With r2SCAN+rVV10, we obtain for CuMnP2S6 (space group C2, no. 5) a nearest-neighbour P–S distance of 2.01 Å, a nearest-neighbour Cu–S distance of 2.42 Å and a nearest-neighbour Mn–S distance of 2.51 Å.
With r2SCAN, we obtain for Ba2Ir3InSn4 (space group P-4m2, no. 115) a nearest-neighbour Ir–Sn distance of 2.67 Å, a nearest-neighbour In–Sn distance of 2.84 Å and a nearest-neighbour Ba–Sn distance of 3.54 Å.
Calculations on NaYHgCl6 (space group P-31c) with r2SCAN+rVV10 yield a nearest-neighbour Y–Cl distance of 2.64 Å, a nearest-neighbour Hg–Cl distance of 2.68 Å and a nearest-neighbour Na–Cl distance of 2.80 Å.
With r2SCAN, we obtain for Nb2MoZn (space group P4/mmm, no. 123) a nearest-neighbour Nb–Mo distance of 2.77 Å and a nearest-neighbour Nb–Zn distance of 2.79 Å.
With r2SCAN, we obtain for Y3MgC (space group Pm-3m, no. 221) a nearest-neighbour Y–C distance of 2.49 Å and a nearest-neighbour Y–Mg distance of 3.53 Å.
Calculations on CsNpGeI6 (space group C2, no. 5) with r2SCAN+U yield a nearest-neighbour Ge–I distance of 3.01 Å, a nearest-neighbour Np–I distance of 3.13 Å and a nearest-neighbour Cs–I distance of 3.87 Å.
Calculations on K2TeBr4 (space group I4/mmm, no. 139) with r2SCAN+rVV10 yield a nearest-neighbour Te–Br distance of 2.76 Å and a nearest-neighbour K–Br distance of 3.40 Å.
With r2SCAN+rVV10, we obtain for double perovskite Cs2NaDyBr6 a nearest-neighbour Dy–Br distance of 2.76 Å, a nearest-neighbour Na–Br distance of 2.84 Å and a nearest-neighbour Cs–Br distance of 3.96 Å.
Calculations on Gd3CCl3 (space group I4132, no. 214) with r2SCAN yield a nearest-neighbour Gd–C distance of 2.51 Å and a nearest-neighbour Gd–Cl distance of 2.80 Å.
With r2SCAN+rVV10, we obtain for Ag2TcI6 (space group R-3, no. 148) a nearest-neighbour Tc–I distance of 2.74 Å and a nearest-neighbour Ag–I distance of 2.95 Å.
Calculations on Th2AsI2 (space group P-3m1, no. 164) with r2SCAN+rVV10 yield a nearest-neighbour Th–As distance of 2.91 Å and a nearest-neighbour Th–I distance of 3.28 Å.
Calculations on TbCo6Ge6 (space group P6/mmm, no. 191) with r2SCAN yield a shortest Ge–Ge bond length of 2.40 Å, a nearest-neighbour Co–Ge distance of 2.43 Å and a nearest-neighbour Tb–Ge distance of 2.69 Å.
Calculations on Na3In(PO4)2 (space group C2/m, no. 12) with r2SCAN yield a nearest-neighbour P–O distance of 1.51 Å, a nearest-neighbour In–O distance of 2.14 Å and a nearest-neighbour Na–O distance of 2.26 Å.
Calculations on Cs2MgMnCl6 (space group Fm-3m, no. 225) with r2SCAN+U+rVV10 yield a nearest-neighbour Mg–Cl distance of 2.52 Å, a nearest-neighbour Mn–Cl distance of 2.55 Å and a nearest-neighbour Cs–Cl distance of 3.58 Å.
Calculations on C12H15FN2O4 (space group C2) with r2SCAN+rVV10 yield a nearest-neighbour H–O distance of 0.97 Å, a nearest-neighbour H–N distance of 1.04 Å, a nearest-neighbour C–H distance of 1.08 Å, a nearest-neighbour C–O distance of 1.23 Å, a shortest C–C bond length of 1.33 Å and a nearest-neighbour C–N distance of 1.36 Å.
Calculations on Mn2F5 (space group C2/c, no. 15) with r2SCAN+U yield a nearest-neighbour Mn–F distance of 1.94 Å.